compound; symmetry; case; theory; remark; result
In5La3; Cmcm; gallium substituting for indium (site 2 of 3), 10% Ga substitution; r2SCAN+SOC; -; density of electronic states g(E) within roughly 0.4 eV on either side of the Fermi level 0.692 states/eV per atom
Cu2HgSnTe4; I-42m; Pd substituting for Hg, 1 in 4; HSE06; -; calculated energy separation between the highest filled and lowest empty states 0.000 eV
LaCo2AsN; Cmcm; (100) surface, 5.6 Å film; PET-OMat-S (machine-learned potential); -; surface energy 1.33 J m⁻²
PdSc2Mg2(110); I4/mmm; 4.6 Å slab; optB88-vdW; doubtful; density of electronic states g(E) within roughly 0.2 eV on either side of the Fermi level 0.989 states/eV per atom
Pd9ZrLa2; P4/mmm; neutral vacancy on the lanthanum sublattice, supercell size: 24 atoms; r²SCAN; -; density of electronic states g(E) within roughly 0.4 eV on either side of the Fermi level 0.451 states/eV per atom
Au2YMg2(100); I4/mmm; 4.0 Å slab; WC; doubtful: it includes the strain energy of another functional's geometry; surface energy 1.23 J m⁻²
GaCuLaCa; -; (110) surface slab, approx. thickness 10 Å, Mg instead of the outermost Ca; HSE06; -; calculated band-gap energy 0.00 eV
AgMoZr6(100); C2/m; 4.7 Å slab; PBEsol; -; surface energy 1.64 J m⁻²
Ag2MgSiTe4; I-42m; -; HSE06; -; "lattice constant a 6.280 Å; unit-cell edge length c 12.71 Å; mass density 5.157 g/cm³; mean NN distance 2.632 Å; shortest nearest-neighbor distance 2.528 Å"
Al6ZnPdSr2; R-3; silicon substituting for aluminum, 1 in every 24 substituted; PBEsol; -; density of electronic states g(E) within roughly 0.4 eV on either side of the Fermi level 0.312 states/eV per atom
Ca2BN2Cl; Pnma; (001) surface, 9.0 Å film; PBEsol; -; conduction band minimum below the vacuum level 2.83 eV
Ga3NP2(010); Imm2; 10.9 Å slab; HSE06; -; IP 5.68 eV
Rb2CdO2; Pbcn; (001) surface, 12.6 Å film; SG4; -; IP 2.83 eV
Bi4Pd8AgY3; I4/mmm; -; PET-MAD-S 1.6 (machine-learned potential); -; volume 20.4 Å^3/atom
Al4Ni2RhRu; P4/mmm; silver substituting for ruthenium, 1 in every 4 substituted; TM; -; density of electronic states g(E) within roughly 0.4 eV on either side of the Fermi level 0.454 states/eV per atom
Al4Sb3P; P-43m; Si substituting for Sb, 8.33% Si; HSE06; -; "calculated widest DOS gap near the Fermi level E_F 1.305 eV; calculated energy separation between the highest filled and lowest empty states 0.000 eV"
Cu2Yb; P6_3/mmc; manganese substituting for copper (site 1 of 2), 1 in every 24 substituted; r²SCAN; -; "lattice constant a 5.200 Å; unit-cell edge length c 8.414 Å; avg. dopant–NN distance (6 neighbors) 2.593 Å; change in average atomic volume 0.921 %"
Li2ZrF6; P-31m; (10-11) surface, 12.6 Å film; PBEsol; -; IP 9.75 eV
Ru2CoNiAl4; P4/mmm; Ir substituting for Ru (site 1 of 2), 1 in 8; WC; -; density of electronic states g(E) within roughly 0.4 eV on either side of the Fermi level 0.267 states/eV per atom
Ni9Co2Rh; P4/mmm; -; r²SCAN; -; "lattice constant a 3.557 Å; unit-cell edge length c 10.38 Å"
Mg6S5Se(010); C2/m; 16.6 Å slab; SCAN+rVV10; -; surface energy 1.20 J m⁻²
CuNi2Te4S2; Cm; -; HISS+SOC; doubtful: it includes the strain energy of another functional's geometry; E_mix (ref. Ni2CuTe6 and Ni2CuS6, both C2/m) 79.04 meV per atom
SnTaSe4; C2/m; freestanding sheet, 1 layer thick; vdW-DF-C09; -; density of electronic states g(E) within roughly 0.2 eV on either side of the Fermi level 0.443 states/eV per atom
aluminum monoxycarbide; I-42d; nitrogen substituting for oxygen, 1 in every 8 substituted; TM; -; substitution energy E_sub 3.90 eV